Calculated properties

Task: estimate the DFT (LDA) result for a (11-20) slab of CuPt-ordered GaAs$_{0.5}$Sb$_{0.5}$ (4.2 Å film).
Answer: ionization potential 5.2 eV